Within HSE06 ΔSCF on r2SCAN+rVV10 geometries, a surface Hf atom (bonded to 4 O and 3 Cl, and to F of the adsorbate; 2.0 Å below the adsorbate-free surface's top heavy atom) beside reacted HF (split into F (on Hf) and H (on Cl)) on monoclinic HfO₂(1̄11) chlorinated to 2.3 terminal and 6.9 bridging Cl per nm² (at a coverage of 0.76/nm²) (remark: its lab check passed, but had no case like this; its calibration, in a metal, may not carry over; other products may be lower; less sure for a transition metal in a compound) is found to have a Hf 4f7/2 BE (vs. E_vac of the adsorbate-free surface, one-point calibration to experiment) of 23.55 eV.